ωB97M-V/SMD//B3LYP-D4 with no outer waters predicts that [Sn(C10H12N2O8)]2- (solvent: water) (roughly trigonal prismatic, singlet, ligand bound by 2 amine N and 4 carboxyl O; ligand, in any protonation state: ethylenediaminetetraacetate) has a smallest Wiberg bond index for carboxy O atoms bound to Sn of 0.19, a maximum bond order (Wiberg) between Sn and a coordinated carboxyl O of 0.28 and a Wiberg bond order of the Sn–N(amine) bond of 0.31.